First-principles data

- PtPd3Te4Se4 (space group No. 8): HSE06+D3(BJ) (remark: doubtful: it includes the strain energy of another functional's geometry) E_mix (ref. PtPd3Te8 and PtPd3Se8, both C2/m) -6.227 meV per atom